Simulation summary

Compound & Symmetry & Case & Functional & Result \\
\hline
Ru6Ag7Ge2Si3 & P4/mmm & spin-orbit: if heavy & r2SCAN meta-GGA & resistivity at 300 K of a square wire 8 nm wide in r2SCAN, with any correction for spin-orbit coupling 15.3 μΩ cm \\
ordered Hg0.25Cd0.5Zn0.25Se & P-42m & temperature: 150 & r²SCAN+rVV10 & lattice thermal conductivity along c at 150 K by the Boltzmann equation in r2SCAN 3.19 W/(m K) \\
AcAlN2 & P2_1/c & - & HSE06 hybrid DFT & electronic permittivity 5.74; lowest optical vibration at Γ 51 cm⁻¹; highest vibration at Γ, with the longitudinal shift 847 cm⁻¹ \\
CaSc4Se4I2 & P-3m1 & - & r²SCAN+rVV10, for the best-conducting or the mean polarisation & energy of the lowest plasmon for the best-conducting or the mean polarisation 2.10 eV \\